Compound	Space group	Functional	Remark	Formation energy referenced to the Pm-3m phases of VCo3 and VNi3 [meV per atom]
VCoNi2 intermetallic	No. 123	RPA@PBEsol	doubtful: it includes the strain energy of another functional's geometry	-16.92